DFT results

1. KTaSe3 in Pm-3m: GGA-PBEsol volume 25.8 Å³/atom
2. La3Fe2AlO9 in Cmmm: GGA-PBEsol lattice constant a 5.385 Å, lattice constant b 16.16 Å, lattice constant c 3.797 Å, density 7.030 g/cm³, mean distance to the nearest neighbour 2.039 Å
3. WSTe, sheet, -0.5% biaxial strain in its plane: GGA-PBE calculated smallest direct gap 1.605 eV
4. TiMoN2 in P-6m2, at a pressure of 3 GPa: GGA-PBE lowest optical phonon at the zone centre (negative if imaginary) 237.6 cm⁻¹